Simulation summary

Compound	Symmetry	System	Functional	Remark	Defect formation enthalpy ΔHf [eV]
Cd5Se3Te2	I-4m2	neutral Cd vacancy (site 2 of 3), 30-atom cell, from the pure elements	DFT-LDA	doubtful: it includes the strain energy of another functional's geometry	3.3
Hf2GeAs3	P-4m2	Vac_Ge⁰ defect, 24-atom cell, from the pure elements	r2SCAN meta-GGA	-	0.0
ordered Hg0.4Zn0.6Se	Cm	Vac_Se⁰ defect (site 2 of 5), 30-atom cell, from the pure elements	SG4	doubtful: it includes the strain energy of another functional's geometry	1.7
YFeSi	P4/nmm	Vac_Fe⁰ defect, 24-atom cell, from the pure elements	DFT (PBEsol)	-	1.5
In2Al2N3As	Pm	Al_In⁰ defect (site 2 of 4), 32-atom cell, from the pure elements	BLYP	doubtful: it includes the strain energy of another functional's geometry	-3.1
Sc2ZrIr9	P4/mmm	Ir_Sc⁰ defect, 24-atom cell, from the pure elements	DFT (PBEsol)	-	2.0
Mg4IrRhSn2	P-6m2	Rh_Mg⁰ defect (next to 1 Ir, 4 Mg, 3 Rh and 3 Sn), 32-atom cell, from the pure elements	r2SCAN meta-GGA	doubtful	0.4
ordered Hg0.375Zn0.625S0.5Se0.5	Pm	Hg_Zn⁰ defect (site 2 of 5), 32-atom cell, from the pure elements	PET-OMAD-S+D3(BJ) (machine-learned potential)	-	1.2